Mo2Ir in Fm-3m, under 3 GPa pressure | LDA | N(E) within ~0.2 eV of E_F 0.960 states/eV per atom | average band velocity magnitude at E_F 3.876 10⁵ m/s
hafnium carbide (HfC) in Fm-3m, cell parameters taken from TiC | AM05 | N(E) within ~0.2 eV of E_F 0.122 states/eV per atom
ScNbSi in Fmmm, +0.75% shear strain between [001] and [010] | r2SCAN | N(E) within ~0.2 eV of E_F 0.467 states/eV per atom | elastic strain energy 0.240 meV per atom | shear stress τ 0.589 GPa
V2H in C2/m, -1.5% biaxial strain in the (001) plane | PBE | N(E) within ~0.2 eV of E_F 0.742 states/eV per atom | average band velocity magnitude at E_F 3.360 10⁵ m/s | elastic strain energy 3.939 meV per atom | mean in-plane stress σ_∥ (positive = tensile) -4.154 GPa